DFT results

According to PET-OMat-S (machine-learned potential), Pb3S2Se [C2/m] has a V/N of 28.0 Å³/atom.
According to DFT-LDA, rhombohedral CdPtH6 [R-3, no. 148] (at 6 GPa) has a V/N of 7.7 Å³/atom.
According to PBE+U, orthorhombic GdAgTi2O6 [Pmc2_1, no. 26] has a V/N of 11.8 Å³/atom.
According to SevenNet-l3i5 (machine-learned potential), trigonal In3P2As [P3m1, no. 156] has a V/N of 27.5 Å³/atom.
According to PBE+SOC, tetragonal RbKCl2 [P4/mmm, no. 123] (uniaxially strained by -1.6% along [001]) has a V/N of 29.5 Å³/atom.
According to DFT (PBE), rhombohedral Pb2SSe [R-3m, no. 166] has a V/N of 28.4 Å³/atom.
At the DFT-LDA level, trigonal In3GaSe3S [P3m1, no. 156] shows a V/N of 26.4 Å³/atom.
According to DFT (PBE), tetragonal MnFeNi2 [I-4m2, no. 119] has a V/N of 11.8 Å³/atom.